First-principles data

When the Σ3 (55-1)/(117)[1-10] asymmetric tilt grain boundary in fcc Cu (pulled along its normal at 0 K with the lateral lattice held, 53-site bicrystal 2.5 Å across at its narrowest with boundaries 13 Å apart, 450 eV cutoff, strain counted from the clean bicrystal's length, tension positive) is calculated with DFT-PBEsol (remark: not fully relaxed), the σn at ε = 15% is 10.1 GPa and the σn at ε = 18% is 8.5 GPa.
We ran RPBE on the (103)[010] symmetric tilt grain boundary in C11b MoSi2 (pulled along its normal at 0 K with the lateral lattice held, 36-site bicrystal 3.2 Å across at its narrowest with boundaries 12 Å apart, 450 eV cutoff, strain counted from the clean bicrystal's length, tension positive) and found that its σn at ε = 14.25% is 30.6 GPa.
We ran DFT (r2SCAN) on a perfect crystal of C11b WSi2 (pulled normal to (112) at 0 K with the lateral lattice held and no shear, in its smallest cell, which allows no slip, tension positive) and found that its σn at ε = 0% is 0.0 GPa, its σn at ε = 3% is 13.7 GPa, its σn at ε = 6% is 24.0 GPa, its σn at ε = 9% is 31.2 GPa, its σn at ε = 12% is 35.6 GPa and its σn at ε = 15% is 37.0 GPa.
We ran DFT-PBEsol on the Σ13 (431)[-111] symmetric tilt grain boundary in bcc Mo (tension along z (GB normal) at 0 K, εxx = εyy = 0, 40-site bicrystal, min. width 2.7 Å, inter-GB distance 13 Å, ENCUT = 450 eV, εzz referred to the pure bicrystal length, σzz > 0 for tension) and found that its σn at ε = 14.25% is 31.1 GPa.
When the (0001) twin boundary in WC-type TaN (tension along z (GB normal) at 0 K, εxx = εyy = 0, 16-site bicrystal, min. width 2.9 Å, inter-GB distance 11 Å, ENCUT = 520 eV, εzz referred to the pure bicrystal length, σzz > 0 for tension) is calculated with RPBE, the σn at ε = 0% is 0.1 GPa, the σn at ε = 3% is 20.3 GPa, the σn at ε = 6% is 37.4 GPa, the σn at ε = 9% is 51.8 GPa, the σn at ε = 12% is 63.8 GPa and the σn at ε = 15% is 73.7 GPa.